{"formula": "antipolar orthorhombic (Pbca) ZrO2 with La on 6.25% of the cation sites, compensating vacancies on 1.56% of the O sites and uncompensated vacancies on 1.56% of the O sites", "case": "stress-free, one quasi-random Zr30La2O62 cell", "xc": "HSE06 on r²SCAN+rVV10 geometries", "remark": "not checked against measurements", "calculated band gap (counting any defect levels) [eV]": 1.08}
{"formula": "layered hexagonal (held flat) AlN with Sc on 41.7% of the cation sites", "case": "clamped to the wurtzite phase's (0001) plane at -3% biaxial strain, one quasi-random Al28Sc20N48 cell", "xc": "r²SCAN+rVV10", "remark": "the same calculation in HSE06 missed its lab check", "calculated band gap (counting any defect levels) [eV]": 1.64}
{"formula": "Ca-Ti co-doped wurtzite GaN with 16.7% Ca and 16.7% Ti on the cation sites", "case": "(0001) film, in-plane biaxial strain 0%, a single quasi-random Ga₃₂Ca₈Ti₈N₄₈ configuration", "xc": "DFT (PBEsol)", "remark": "the same calculation in HSE06 missed its lab check", "calculated band gap (counting any defect levels) [eV]": 1.47}
{"formula": "an antiparallel bilayer of SnSe2 in AbC AcB stacking", "case": "at -4% biaxial strain, sites lettered from the bottom, anions in capitals", "xc": "r²SCAN+rVV10", "remark": "not checked against measurements", "calculated band gap [eV]": 0.74}
{"formula": "rock-salt AlN doped with 33.3 at.% Cr (cation basis)", "case": "relaxed lattice parameters and positions (zero stress), one Al₃₂Cr₁₆N₄₈ SQS, no configurational averaging", "xc": "HSE06 on r²SCAN+rVV10 geometries", "remark": "this method missed its lab check; an electronic state is unsure", "calculated band gap (counting any defect levels) [eV]": 2.32}
{"formula": "polar Pca2₁ HfO₂ with cation-site fractions of 3.12% Lu and 3.12% Ta", "case": "zero external stress, single Hf₃₀LuTaO₆₄ SQS cell, lowest-lying free (unconstrained) switching path found, 32-f.u. cell", "xc": "HSE06 on r²SCAN+rVV10 geometries", "calculated band gap (at the transition state) [eV]": 5.42}
{"formula": "(Mg, O)-codoped zb-Al₀.₆₇Sc₀.₃₃N (Mg on 2.08% of cation sites, O on 2.08% of anion sites)", "case": "relaxed lattice parameters and positions (zero stress), one Al₃₁Sc₁₆MgN₄₇O SQS, no configurational averaging", "xc": "DFT (r2SCAN)", "remark": "the same calculation in HSE06 missed its lab check", "calculated band gap (counting any defect levels) [eV]": 3.20}
{"formula": "Mg-Mo co-doped wurtzite AlN with 25% Mg and 8.33% Mo on the cation sites", "case": "relaxed lattice parameters and positions (zero stress), one Al₃₂Mg₁₂Mo₄N₄₈ SQS, no configurational averaging", "xc": "DFT (r2SCAN)", "remark": "the same calculation in HSE06 missed its lab check", "calculated band gap (counting any defect levels) [eV]": 0.29}
{"formula": "(100)-oriented 180° domain boundary in polar orthorhombic HfO₂, space group Pca2_1", "case": "tetragonal distortion pattern preserved, polar layers offset by half a unit cell, strain perpendicular to the polar axis of 0% along a and -1.5% along b", "xc": "HSE06 on r²SCAN+rVV10 geometries", "remark": "not checked against measurements", "calculated band gap (of a single domain, on the supercell's k-mesh) [eV]": 6.12, "calculated band gap (with the walls, on the supercell's k-mesh) [eV]": 6.12, "valence band edge relative to a single domain's [eV]": 0.02, "conduction band edge relative to a single domain's [eV]": 0.02}
{"formula": "antipolar orthorhombic (Pbca) HfO2 with Mg on 3.12% of the cation sites and compensating vacancies on 1.56% of the O sites", "case": "clamped to the polar phase's (111) plane at +3% biaxial strain, in its own lowest orientation, one quasi-random Hf31MgO63 cell", "xc": "HSE06 on r²SCAN+rVV10 geometries", "remark": "not checked against measurements", "calculated band gap (counting any defect levels) [eV]": 5.60}
{"formula": "P21/c ZrO₂ with 6.25% of the cations replaced by Si", "case": "-1% biaxial strain relative to the polar phase's (111) plane, lowest-energy orientation for this phase, one Zr₃₀Si₂O₆₄ SQS cell", "xc": "HSE06 on r²SCAN+rVV10 geometries", "remark": "not checked against measurements; the monoclinic phase is strongly distorted", "calculated band gap (counting any defect levels) [eV]": 5.74}
{"formula": "wurtzite AlN doped with 33.3% Sc on the cation sites", "case": "zero external stress, single Al₃₂Sc₁₆N₄₈ SQS cell, lowest-lying free (unconstrained) switching path found, 48-f.u. cell", "xc": "HSE06 on r²SCAN+rVV10 geometries", "calculated band gap (at the transition state) [eV]": 4.05}